First-principles data

initially bare Al(111), then modified (added O: 1.2 per nm²), recoil ejection of Al from the surface, kick along the outward normal to the Al atom, which has 9 Al-Al and 1 Al-O bonds to the surface and lies 0.76 Å below the highest atom, 0.83 nm² cell at 0 K, one trajectory after a recoil of 5.224 eV; r2SCAN molecular dynamics; kinetic energy of the Al along the normal (at 75.3 fs): 1.22 eV; kinetic energy of the Al along the normal (at 93.3 fs): 0.74 eV; kinetic energy of the Al along the normal (at 120.3 fs): 0.43 eV; kinetic energy of the Al along the normal (at 150.3 fs): 0.29 eV